Calculated properties

According to r2SCAN, InZn₃Ag₄Sr₂ (space group P-4m2) has a n(Ag 4d) per atom summed over filled states of 9.9, an occupied Ag 4d band centre relative to E_F of -5.15 eV, a n(Zn 3d) per atom summed over filled states of 10, an occupied Zn 3d band centre relative to E_F of -7.51 eV, a n(In 5s) per atom summed over filled states of 1.6 and an occupied In 5s band centre relative to E_F of -5.46 eV.

At the r²SCAN+rVV10 level, Hf₃In₂Se₆ (space group C2/m) shows a n(In 5s) per atom summed over filled states of 1.8, an occupied In 5s band centre relative to E_F of -4.65 eV, a n(In 5p) per atom summed over filled states of 1.0, a n(Hf 5d) per atom summed over filled states of 2.9, a n(Se 4p) per atom summed over filled states of 4.5 and an occupied Se 4p band centre relative to E_F of -4.34 eV.

At the r²SCAN+rVV10 level, AgAuTe4 (space group P2/c) shows a n(Te 5p) per atom summed over filled states of 4.2 and an occupied Te 5p band centre relative to E_F of -3.22 eV.

At the r2SCAN level, Al₃Ga₂SrBa₂ (space group P6₃/mmc) shows a n(Ba 5p) per atom summed over filled states of 5.9, an occupied Ba 5p band centre relative to E_F of -13.42 eV, a n(Ga 4s) per atom summed over filled states of 1.4, an occupied Ga 4s band centre relative to E_F of -5.46 eV, a n(Ga 4p) per atom summed over filled states of 2.8 and an occupied Ga 4p band centre relative to E_F of -1.58 eV.

At the r2SCAN level, Sn₄AgPd₃Y₂ (space group P-4m2) shows a n(Y 4d) per atom summed over filled states of 2.0, an occupied Y 4d band centre relative to E_F of -2.04 eV, a n(Pd 4d) per atom summed over filled states of 9.3, an occupied Pd 4d band centre relative to E_F of -3.48 eV, a n(Ag 4d) per atom summed over filled states of 9.7 and an occupied Ag 4d band centre relative to E_F of -5.35 eV.

At the r2SCAN level, Sc4CCl5 (space group C2/m) shows a n(Sc 3d) per atom summed over filled states of 1.8, an occupied Sc 3d band centre relative to E_F of -3.09 eV, a n(C 2p) per atom summed over filled states of 3.5, an occupied C 2p band centre relative to E_F of -3.14 eV, a n(Cl 3p) per atom summed over filled states of 5.4 and an occupied Cl 3p band centre relative to E_F of -6.32 eV.

According to r2SCAN, La7Pt2Zn (space group P4/mbm) has a n(La 5d) per atom summed over filled states of 2.3, an occupied La 5d band centre relative to E_F of -1.41 eV, a n(La 4f) per atom summed over filled states of 0.1, an occupied La 4f band centre relative to E_F of -1.47 eV, a n(Pt 5d) per atom summed over filled states of 8.9 and an occupied Pt 5d band centre relative to E_F of -3.57 eV.

According to r²SCAN+U, URb₂I₆ (space group P2₁/c) has a n(Rb 4p) per atom summed over filled states of 6.0, an occupied Rb 4p band centre relative to the VBM of -9.99 eV, a n(U 6d) per atom summed over filled states of 2.4, a n(U 5f) per atom summed over filled states of 2.8, an occupied U 5f band centre relative to the VBM of -0.63 eV and a n(I 5p) per atom summed over filled states of 5.4.

According to r2SCAN, Zn₅Ag₄Rh (space group P4/mmm) has a n(Rh 4d) per atom summed over filled states of 8.8, an occupied Rh 4d band centre relative to E_F of -2.33 eV, a n(Ag 4d) per atom summed over filled states of 9.9, an occupied Ag 4d band centre relative to E_F of -5.40 eV, a n(Zn 3d) per atom summed over filled states of 10 and an occupied Zn 3d band centre relative to E_F of -7.66 eV.

According to r2SCAN, BaZnIn2Ge (space group Imm2) has a n(In 5p) per atom summed over filled states of 2.5, an occupied In 5p band centre relative to E_F of -3.21 eV, a n(Ge 4s) per atom summed over filled states of 1.5, an occupied Ge 4s band centre relative to E_F of -8.63 eV, a n(Ge 4p) per atom summed over filled states of 3.4 and an occupied Ge 4p band centre relative to E_F of -2.80 eV.

According to r2SCAN, TlP₃O₉ (space group Cc) has a n(O 2p) per atom summed over filled states of 5.0 and an occupied O 2p band centre relative to the VBM of -2.81 eV.

According to r2SCAN, Ag₅Cu₂Pd₅ (space group C2/m) has a n(Pd 4d) per atom summed over filled states of 9.5, an occupied Pd 4d band centre relative to E_F of -2.17 eV, a n(Cu 3d) per atom summed over filled states of 9.8, an occupied Cu 3d band centre relative to E_F of -2.06 eV, a n(Ag 4d) per atom summed over filled states of 9.8 and an occupied Ag 4d band centre relative to E_F of -4.49 eV.

At the r2SCAN level, Ga₃ZnAu₄La₂ (space group P-4m2) shows a n(La 5d) per atom summed over filled states of 2.1, an occupied La 5d band centre relative to E_F of -2.42 eV, a n(La 4f) per atom summed over filled states of 0.2, an occupied La 4f band centre relative to E_F of -1.90 eV, a n(Au 5d) per atom summed over filled states of 9.5 and an occupied Au 5d band centre relative to E_F of -5.08 eV.

At the r2SCAN level, LaRu2P2 (space group I4/mmm) shows a n(P 3p) per atom summed over filled states of 3.4 and an occupied P 3p band centre relative to E_F of -4.77 eV.

At the r²SCAN+U level, Cr₂Sr₂RbF₁₁ (space group I4/mmm) shows a n(Rb 4p) per atom summed over filled states of 6.0, an occupied Rb 4p band centre relative to the VBM of -8.49 eV, a n(Cr 3d) per atom summed over filled states of 3.9, an occupied Cr 3d band centre relative to the VBM of -2.02 eV, a n(F 2p) per atom summed over filled states of 5.7 and an occupied F 2p band centre relative to the VBM of -3.59 eV.

According to r2SCAN, CoFe₂ (space group C2/m) has a n(Fe 3d) per atom summed over filled states of 6.7, an occupied Fe 3d band centre relative to E_F of -2.74 eV, a n(Co 3d) per atom summed over filled states of 7.7 and an occupied Co 3d band centre relative to E_F of -2.87 eV.